According to r2SCAN on r2SCAN+rVV10 geometries, (Si_Hf, V_O) defect pair at the 180° domain wall parallel to (010) in the polar orthorhombic Pca2₁ phase of HfO₂ (tetragonal distortion in antiphase across a Pbca-like boundary, polar layers not offset, net charge 0, pair at nonpolar parent coordinates (0, 0, 0) and (0.25, -0.25, -0.25), O site of coordination number 3, 53 Å² of boundary per pair, boundary motion with O traversing the cation plane) (remark: not checked against measurements; the defect partly reverses its neighbours; a lower path may be missing) has a domain-wall step barrier through the defect, easier direction of 0.413 eV, a domain-wall step barrier through the defect, harder direction of 0.988 eV, an overall migration barrier of the domain wall past the defect in the easier direction of 1.600 eV and a highest overall energy barrier for domain-wall motion past the defect in the harder direction of 1.638 eV.
According to RPBE on rescaled PBEsol geometries, the A step (close-packed, with a square microfacet) on the N-ended (111) surface of titanium mononitride in Fm3̄m (unreconstructed single-layer step, vicinal (335) surface, terrace width 9.5 Å, second most stable edge termination in PBEsol at mid-range chemical potentials, lowest-coordinated atom Ti (CN 3), deficit of 1.3 N atoms per period relative to bulk and terraces) (remark: such dipoles came out smaller than the few measured ones) has a step dipole moment per repeat unit (positive when it reduces the work function) of 1.990 D.
At the r²SCAN level, an Al_Ti center in anatase titania in I4₁/amd (remark: this charge state isn't settled) shows a nearest-neighbor Al-O distance (charge state +3) of 1.72 Å, a magnitude of the Al displacement from its lattice site for defect charge +3 of 0.49 Å, a nearest-neighbor Al-O distance (charge state +2) of 1.75 Å and a magnitude of the Al displacement from its lattice site for defect charge +2 of 0.52 Å.
According to LC-ωPBE-D3(BJ)/SMD//B3LYP-D4, the aqueous cleavage of the Ga-N bond of Ga(OH)2(H2O)-NHGa(OH)2(H2O) (a cluster model of GaN) by HF with H3O⁺ (3 further explicit waters, etchant at 1 mol/L, its parts already together, a path on which the metal first binds the new group) (remark: this method missed its lab check; includes the metal's uptake of water; the metal may hold too few waters; forms with a further bridge, which can be much lower, were left out) has a free energy of the pre-reaction complex with respect to the isolated reactants at 25 °C of -36.2 kJ/mol, a ΔG_TS1 relative to the sum of the isolated reactants (Ga–F bond making, T = 25 °C) of -7.8 kJ/mol, a Gibbs energy with respect to the infinitely separated reactants of the intermediate with the bond intact and a new group other than water coordinated to the metal at 25 °C of -54.0 kJ/mol, a ΔG(isolated reactants → transition state 2) for cleavage of the Ga–N bond at 25 °C of 22.6 kJ/mol and a relative Gibbs energy of the post-reaction complex (25 °C, separated reactants as zero) of -71.5 kJ/mol.
According to PBEsol ΔSCF on r2SCAN geometries, a nearest-neighbor Mg_Zn–Al_Zn pair in wurtzite zinc(II) oxide (charge +1, atom: Al with 4 O at 1.79 Å, part of the defect) (remark: such values missed their lab check, which had only other elements) has an Al 2p core-level shift with respect to Al_Zn in the +1 charge state of 0.01 eV.
At the RPBE//rev-vdW-DF2 level, the reaction HCOOH* → HCO* + OH* on Ru(10-15) shows an activation energy from the adsorbed reactant of 0.43 eV and a saddle-point energy with respect to the gaseous reactant of -0.10 eV.
At the transition-state theory on optB88-vdW//r2SCAN+rVV10 level, the reaction [C4H9O3P]H* + Ru(EtCp)2 → [C4H9O3P]Ru(EtCp)* + EtCpH (Ru(EtCp)2 = bis(ethylcyclopentadienyl)ruthenium) at a full inhibitor layer of butylphosphonic acid (bound by BuPO3H2 + OH* → PC4H10O3* + H2O; 5.6 per nm²), less one molecule per cell, on Cu native-oxide surrogate, Cu₂O(100) with 5.6 bridging OH per square nanometer (supercell area 1.43 nm², p_gas = 10 Pa) (remark: not checked against measurements; from a constrained structure, not a true saddle; the final products' energy is unknown; the reference layer relaxed to a lower form; with estimated vibrations) shows a base-10 logarithm of the per-site net rate in s⁻¹ at 150 °C, assuming no competing reactions of -50.6, a base-10 logarithm of the per-site net rate in s⁻¹ at 250 °C, assuming no competing reactions of -41.0 and a base-10 logarithm of the per-site net rate in s⁻¹ at 350 °C, assuming no competing reactions of -34.5.
At the detailed balance with unit sticking on rev-vdW-DF2 level, SiH4 adsorbed on Mo(111) (remark: this method missed its lab check on binding energies; some starts fell apart, so it may be short-lived) shows a log10(k_des/s⁻¹) at 200 °C of 0.5, a log10(k_des/s⁻¹) at 300 °C of 3.0 and a log10(k_des/s⁻¹) at 400 °C of 4.7.